Calculated properties

- monoclinic HfO2 (space group P21/c), Ti on Hf's site, in its lowest form at each charge: HSEsol (remark: not checked against measurements) relaxation volume (charge -1, Fermi level at the valence band top) -0.1 Å³, relaxation volume (charge -1, Fermi level at the conduction band bottom) -1.9 Å³
- a-Ga2O3, Ga atom (bonded to 5 O at 1.84 to 1.99 Å), quenched sample no. 3, free of defects: HSE06 on r2SCAN geometries (remark: such values missed their lab check; a learned potential made the glass) quadrupole coupling C_Q of ⁷¹Ga -17.5 MHz
- gaseous Ir(acac)⁺, cation of: (acetylacetonato)iridium: ωB97M-V//ωB97X-D3(BJ) ground-state spin multiplicity 2
- 4H-carborundum (space group P6_3mc), complex formed by the carbon vacancy and a chlorine-for-carbon substitution (V_{C}–Cl_{C}), kk configuration on C sites, total magnetic moment 0 μ_B for q = +3 and 1 μ_B for q = +2, metastable configuration for q = +3: HSE06 (remark: such values missed their lab check) emission width at 0 K (electron capture at charge +3) 0.40 eV
- quartz (silicon(IV) oxide) (space group P3_221), complex formed by an oxygen interstitial and an arsenic-for-silicon substitution (O_{i}–As_{Si}), charge 0, spin 1/2, about C1 symmetry, nucleus: O with 1 Si at 1.62 Å and 1 As at 1.78 Å, 2.2 Å from the atom with the most spin: r2SCAN on HSE06 geometries quadrupole coupling eQVzz/h of ¹⁷O -6.01 MHz, net spin on the atom (in its Voronoi cell) 0.181 electrons
- adsorbed AlCl3 on bare Rh(111), 1.01 intact molecules per nm²: vdW-DF2 (remark: at best metastable, as a reacted form is lower in r2SCAN+rVV10) shortest bond from adsorbate Al to surface Rh 2.48 Å
- melt-quenched amorphous InGaZnO4 (quench rate 3 K/ps), O atom (bonded to 3 In and 1 Zn; 3.27 Å from the defect) at interstitial H (charge -1; as H on metal; nearest metals Zn at 1.6 Å, In at 1.8 Å, In at 3.4 Å, In at 3.4 Å and Zn at 3.4 Å): r2SCAN (remark: not checked against measurements; a learned potential made the glass; usually not the lowest form at this charge; includes a lasting rearrangement of the glass; without the cell's charged background, about 0.2 eV higher per unit of positive charge; with the core hole its sign may differ) initial-state O 1s binding-energy shift (relative to its element's mean in the defect-free film) -0.40 eV, initial-state O 1s binding-energy shift (relative to the same atom without the defect) -0.24 eV
- methyl-terminated OSG (SiCOH) with Me/Si ≈ 0.33 (Si30C10O55H30 cell), reaction Si-O + NH3 → Si-NH2 + H-O of one molecule with one Si-O bond, at one 1.63 Å bond selected for a low product energy, attacked Si coordinated by 3 O and 1 C, leaving O by 2 Si, Si–O–Si angle 151°: r2SCAN+rVV10 (remark: barely checked against measurements; the glass is a bond-switching model; probably about 0.2 eV too low, to judge by coupled cluster on molecules) transition-state energy (relative to the free gas and the empty glass) 1.12 eV, activation barrier (from the molecule's lowest state beside the bond) 1.39 eV
- clean Cu(100), ordered monolayer of the carboxylic acid C3H6O2 (R-COOH → RCOO* + ½ H2, R = ethyl), surface density 4.51 molecules per nm², 2 in each cell: rev-vdW-DF2 (remark: not checked against measurements) reaction energy per molecule (from the uncoated surface and the gas, negative if favourable) -1.05 eV, reaction energy per area (from the uncoated surface and the gas, negative if favourable) -4.7 eV/nm², work function of the uncoated surface 4.81 eV
- hydroxylated (001) surface of anatase TiO2 with 4.7 terminal OH groups per nm², adsorbed product of the step O-Ti(NMe2)3* + H2O → O-Ti(NMe2)2(OH)* + HNMe2 (earlier: Ti(NMe2)4 binds at O-H and loses NMe2 as HNMe2), 0.78 nm⁻² coverage: r2SCAN on r2SCAN+rVV10 geometries (remark: the real surface's full reconstruction is left out; the product may have lower forms) shift of the vacuum level by the adsorbate (relative to the adsorbate-free surface) -0.73 eV
- interstitial O in amorphous Ga-Zn oxide (Ga:Zn = 2:1), charge -2, as an oxide ion, with O bonded to Ga at 1.90 Å, Ga at 1.97 Å, Zn at 2.00 Å, Zn at 2.37 Å: r2SCAN (remark: a learned potential made the glass) highest harmonic wavenumber of the defect's atoms, with the host held 563 cm-1, Bader charge of that O -1.32 e
- monoclinic zirconium oxide, complex formed by the oxygen vacancy and a nitrogen-for-oxygen substitution (V_{O}–N_{O}), charge 0, spin 1/2, on the O site with 4 Zr at a mean 2.21 Å and the O site with 3 Zr at a mean 2.09 Å, about C1 symmetry, nucleus: Zr with 6 O at 2.08 to 2.28 Å and 1 N at 2.21 Å, 6.23 Å from the atom with the most spin: r2SCAN on HSE06 geometries net spin on the atom (in its Voronoi cell) 0.009 electrons
- gaseous Co(acac)3, from the crystal with space group P21/c, 4 formula units per primitive cell: rev-vdW-DF2 dipole moment 0.01 D, lowest harmonic wavenumber 28 cm-1, mean Co-O bond length 1.885 Å
- gas-phase dissociation Zn(NHtBu) → Zn + NHtBu: B2GP-PLYP-D3(BJ)//ωB97X-D3(BJ) (remark: not checked against measurements) bond dissociation energy at 0 K 0.82 eV
- gaseous Mo(HCOO)(OH)F2: ωB97M-V//ωB97X-D3(BJ) (remark: the singlet is spin-contaminated, so the true gap may be twice this) energy of the singlet relative to the triplet 35.9 kJ/mol
- Pca2₁ HfO2 with 37.5% Ce on the cation sites, zero stress, one Hf20Ce12O64 SQS supercell, coherent switching path through the t-phase: r2SCAN+rVV10 (remark: the polar phase is strongly distorted) mean travel of the anions relative to the cations 0.361 Å, effective charge of an anion over its travel -1.94 e
- lanthanum-doped Hf0.5Zr0.5O2, monoclinic P21/c polymorph, 12.5% cation-site substitution, 3.12% of O sites vacant as compensation, on a (111) polar-phase template at +2% epitaxial strain, in its own energetically favored orientation, one Hf14Zr14La4O62 quasirandom configuration: r2SCAN+rVV10 effective coordination number of La 6.6, mean bond length of La 2.398 Å, effective coordination number of Hf 6.4, mean bond length of Hf 2.119 Å, effective coordination number of Zr 6.4, mean bond length of Zr 2.137 Å
- LaPt (space group Cmcm): RPBE (remark: not checked against measurements) electron-phonon coupling constant λ 0.377, transport electron-phonon coupling constant λ_tr (along a) 0.366, transport electron-phonon coupling constant λ_tr (along b) 0.360, transport electron-phonon coupling constant λ_tr (along c) 0.353, logarithmic average phonon energy ω_log 8.08 meV
- gas-phase EI fragmentation pathway CoO(OH)2 + e⁻ → Co(OH)2 + O⁺ + 2e⁻: PBE0-D3(BJ)//ωB97X-D3(BJ) (remark: not checked against measurements) thermochemical threshold energy at 0 K 16.11 eV
- LaF3(0001) surface, reaction La* + 3 F* + Zn(C2H5)2(g) → La vacancy + LaF2(C2H5)(g) + ZnF(C2H5)(g) at a top La atom (originally bonded to 9 F), cell area 1.33 nm²: RPBE//r2SCAN+rVV10 (remark: r2SCAN+rVV10 missed its lab check on which materials etch) overall reaction energy per atom removed 4.55 eV
- clean Ru(0001), reaction Hf(NMe2)4 → Hf(NMe2)3* + NMe2* (Hf(NMe2)4 = tetrakis(dimethylamido)hafnium) at a full inhibitor layer of 1,2,4-triazole (bound by triazole → C2H3N3*; 3.8 per nm²), supercell area of 1.57 nm²: optB88-vdW//r2SCAN+rVV10 (remark: not checked against measurements; the inhibitors move aside, over an unknown barrier) reaction energy (from the separated reactants to the adsorbed products) 0.18 eV
- β-Si3N4(0001) with 6.0 NH2 and 6.0 NH per nm², etch step (*N)2(*NH)Si(OH) + HF(g) → (*N)(*NH)SiF(OH) + *NH (HF breaking the Si-N back bond (to *N)), 1.50 nm² cell: transition-state theory on HSE06-D3(BJ)//r2SCAN+rVV10 with a CCSD(T) cluster correction (remark: r2SCAN+rVV10 missed its lab check on barriers; a higher saddle may lie on the way) log10 of the rate of crossing the barrier in s⁻¹ (from the gas at 1 Torr, per free site, 250 °C) -12.4, log10 of the rate of crossing the barrier in s⁻¹ (from the gas at 1 Torr, per free site, 600 °C) -6.5, log10 of the rate constant of crossing the barrier in s⁻¹ (from the adsorbed state, 25 °C) -24.2, log10 of the rate constant of crossing the barrier in s⁻¹ (from the adsorbed state, 250 °C) -8.5, log10 of the rate constant of crossing the barrier in s⁻¹ (from the adsorbed state, 600 °C) -0.1
- gas-phase negative ion formation via e⁻ + IF7 → IF6 + F⁻: r2SCAN-D4//ωB97X-D3(BJ) (remark: not checked against measurements) thermochemical threshold energy at 0 K -1.87 eV
- YAG (Y3Al5O12) (space group Ia-3d), interstitial P: DD-RSH-CAM (remark: the guest may have taken a host atom's site) distance from the P atom to its nearest neighbour, Al (charge -3) 2.19 Å
- dissociation of adsorbed Al(CH3)Cl2 into adsorbed Al(CH3)Cl and Cl on the Al/Sc-terminated Al3Sc(111) surface: RPBE//rev-vdW-DF2 (remark: this method puts whole depositions too far uphill) reaction energy (each species adsorbed separately) -0.23 eV
- Mg-Si co-doped wurtzite AlN with 8.33% Mg and 8.33% Si on the cation sites, (0001) thin film under -1% biaxial strain, one quasirandom Al40Mg4Si4N48 supercell, monodomain state: LDA (remark: not checked against measurements) elastic constant C11 398 GPa, elastic constant C12 154 GPa, elastic constant C13 113 GPa, elastic constant C33 379 GPa, elastic constant C44 106 GPa
- aluminium (space group Fm-3m), zinc on an aluminum site at a coherent twin boundary (CTB) on (111), relative to the bulk site: RPBE on rescaled r2SCAN geometries (VASP) (remark: not checked against measurements) site energy (0.0 Å from the fault's middle, in hexagonal stacking) 0.002 eV, site energy (2.3 Å from the fault's middle, in cubic stacking) 0.004 eV, site energy (4.6 Å from the fault's middle, in cubic stacking) -0.007 eV
- interstitial hydrogen in amorphous indium gallium zinc oxide (In:Ga:Zn = 3:1:1), averaged over sites, Fermi level at EC, chemical potential from ½H2: HISS (remark: a learned potential made the glass; not checked against measurements) formation energy (charge +1) -0.65 eV, formation energy (charge -1, counting only the hydride at -1) 0.96 eV
- BAs (space group F-43m), slip by 1/6[11-2] on (111), in the glide set, with 2×10²⁰ free holes per cm³: LDA on r2SCAN geometries (remark: not checked against measurements) unstable stacking fault energy (relaxed only along the normal) 2371 mJ/m², fault energy after the whole slip (relaxed only along the normal) 28.0 mJ/m²
- reduction [Ge(OH)5]⁻ + 2 H⁺ + 2 e⁻ → [Ge(OH)3]⁻ + 2 H2O in aqueous solution: r2SCAN-D4/SMD//B3LYP-D4 with no outer waters (remark: the same calculation in ωB97M-V/SMD missed its lab check; the method's mean absolute error on like measurements is 0.26 V) standard reduction potential vs SHE -0.24 V
- HfCoP (space group Pnma), geometry optimized at the r²SCAN level, axis convention b < a < c: r2SCAN + SOC + Boltzmann transport with a constant relaxation time (remark: the same calculation in r2SCAN missed its lab check on Hall coefficients for a constant mean free path; its Fermi surface is small, so slight doping could change this greatly) ordinary weak-field Hall coefficient at 295 K (negative if electron-like) (field along a) -223 ×10⁻¹⁰ m³/C, ordinary weak-field Hall coefficient at 295 K (negative if electron-like) (field along b) 18.1 ×10⁻¹⁰ m³/C, ordinary weak-field Hall coefficient at 295 K (negative if electron-like) (field along c) 141 ×10⁻¹⁰ m³/C, ordinary weak-field Hall coefficient at 295 K (negative if electron-like) (averaged over directions) -21.3 ×10⁻¹⁰ m³/C
- electron-induced heterolytic cleavage W(O)H → WO⁺ + H⁻ in the gas phase: r2SCAN-D4//ωB97X-D3(BJ) (remark: not checked against measurements) thermochemical threshold energy at 0 K 10.00 eV